Q: What does the study of adsorption in HSE06+D4 (starting from r2SCAN's structures) give for the (010) surface of Ti2ZnN in Cmcm?
A: The adsorption energy of H by HSE06+D4 is -0.83 eV, the adsorption energy of OH by HSE06+D4 is -1.15 eV and the adsorption energy of H less that of OH by HSE06+D4 is 0.32 eV.

Q: What does the study of adsorption in HSE06+D4 (starting from r2SCAN's structures) give for a (11-20)-oriented surface of Ba12CaAu7 in #148?
A: The adsorption energy of H by HSE06+D4 is -0.58 eV, the adsorption energy of CO by HSE06+D4 is -1.26 eV and the adsorption energy of H less that of CO by HSE06+D4 is 0.68 eV.

Task: estimate the the study of adsorption in HSE06+D4 (starting from r2SCAN's structures) result for a (02-21)-oriented surface of β-nickel sulphide.
Answer: adsorption energy of H by HSE06+D4 -0.49 eV, adsorption energy of CO by HSE06+D4 -1.05 eV and adsorption energy of H less that of CO by HSE06+D4 0.56 eV

Q: What does the study of adsorption in HSE06+D4 (starting from r2SCAN's structures) give for the (111) surface of Y2MgTe4 in Fd-3m (remark: at this coverage)?
A: The adsorption energy of H by HSE06+D4 is 0.53 eV.

Task: estimate the the study of adsorption in HSE06+D4 (starting from r2SCAN's structures) result for a (001)-oriented surface of beta′-molybdic oxide in #14.
Answer: adsorption energy of H by HSE06+D4 -0.79 eV

Task: estimate the the study of adsorption in HSE06+D4 (starting from r2SCAN+rVV10's structures) result for a (100)-oriented surface of AuAsTe in #12.
Answer: adsorption energy of H by HSE06+D4 0.39 eV

Task: estimate the the study of adsorption in HSE06+D4 (starting from r2SCAN's structures) result for a (10-14)-oriented surface of ScHfN2 in #166.
Answer: adsorption energy of H by HSE06+D4 -0.27 eV, adsorption energy of Cl by HSE06+D4 -2.39 eV and adsorption energy of H less that of Cl by HSE06+D4 2.12 eV

Task: estimate the the study of adsorption in HSE06+D4 (starting from r2SCAN's structures) result for a (011)-oriented surface of Zr2SiAs3 in #31 (remark: on one of two sides that nearly tie).
Answer: adsorption energy of H by HSE06+D4 -0.74 eV

Task: estimate the the study of adsorption in HSE06+D4 (starting from r2SCAN's structures) result for a (130)-oriented surface of Ti4GaC2 in #63.
Answer: adsorption energy of H by HSE06+D4 -1.28 eV, adsorption energy of N by HSE06+D4 -2.69 eV and adsorption energy of H less that of N by HSE06+D4 1.41 eV

Task: estimate the the study of adsorption in HSE06+D4 (starting from r2SCAN's structures) result for a (0001)-oriented surface of BaCu4Ge2 in #166.
Answer: adsorption energy of H by HSE06+D4 -0.38 eV, adsorption energy of CO by HSE06+D4 -0.74 eV and adsorption energy of H less that of CO by HSE06+D4 0.36 eV

Q: What does the study of adsorption in HSE06+D4 (starting from r2SCAN's structures) give for a (100)-oriented surface of Ni2Mn3O8 in #12?
A: The adsorption energy of H by HSE06+D4 is -0.70 eV.

Task: estimate the the study of adsorption in HSE06+D4 (starting from r2SCAN's structures) result for a (100)-oriented surface of rocksalt strontium monoxide (slab: large) (remark: at this coverage).
Answer: adsorption energy of H by HSE06+D4 0.614 eV

Task: estimate the the study of adsorption in HSE06+D4 (starting from r2SCAN's structures) result for a (100)-oriented surface of Ti3TaC4 in #221.
Answer: adsorption energy of H by HSE06+D4 -0.39 eV, adsorption energy of N by HSE06+D4 0.00 eV and adsorption energy of H less that of N by HSE06+D4 -0.40 eV

Task: estimate the the study of adsorption in HSE06+D4 (starting from r2SCAN's structures) result for the (10-11) surface of CsMo6Se7 in R-3 (remark: at this coverage).
Answer: adsorption energy of H by HSE06+D4 -0.03 eV, adsorption energy of OH by HSE06+D4 0.22 eV and adsorption energy of H less that of OH by HSE06+D4 -0.25 eV

Q: What does the study of adsorption in HSE06+D4 (starting from r2SCAN's structures) give for a (001)-oriented surface of CaPt2Al2 in #129 (remark: on one of two sides that nearly tie)?
A: The adsorption energy of H by HSE06+D4 is -0.466 eV and the adsorption energy of H less that of CO by HSE06+D4 is 0.73 eV.

Task: estimate the the study of adsorption in HSE06+D4 (starting from r2SCAN+rVV10's structures) result for a (11-20)-oriented surface of TmAgTe2 in #156 (remark: at this coverage).
Answer: adsorption energy of H by HSE06+D4 1.35 eV

Task: estimate the the study of adsorption in HSE06+D4 (starting from r2SCAN's structures) result for a (201)-oriented surface of La2Pd2In in #127.
Answer: adsorption energy of H by HSE06+D4 -0.61 eV, adsorption energy of S by HSE06+D4 -2.43 eV and adsorption energy of H less that of S by HSE06+D4 1.82 eV

Task: estimate the the study of adsorption in HSE06+D4 (starting from r2SCAN's structures) result for the (10-11) surface of Ca2Rh3Al in R-3m.
Answer: adsorption energy of H by HSE06+D4 -0.85 eV, adsorption energy of S by HSE06+D4 -2.83 eV and adsorption energy of H less that of S by HSE06+D4 1.98 eV